1. Ga4P3N in P-43m: GGA-PBEsol density of electronic states g(E) within roughly 0.4 eV on either side of the Fermi level 0.043 states/eV per atom, mixing enthalpy with respect to F-43m GaP and F-43m GaN 151.7 meV atom⁻¹
2. SrFeCO2 in P4/mmm, C-site N, 25% N doping: GGA-PBE density of electronic states g(E) within roughly 0.4 eV on either side of the Fermi level 0.417 states/eV per atom, spin polarization near the Fermi level -30.00 %, cell spin magnetic moment 7.45 Bohr magnetons, maximum site-projected spin moment 2.138 Bohr magnetons
3. Ti6CN5 in P2/m, N-site P (site 3 of 3), 20% P doping: BLYP density of electronic states g(E) within roughly 0.4 eV on either side of the Fermi level 0.427 states/eV per atom
4. TiPdAlAs in Pmn21, Pd-site Zn, 25% Zn doping: SCAN density of electronic states g(E) within roughly 0.4 eV on either side of the Fermi level 0.632 states/eV per atom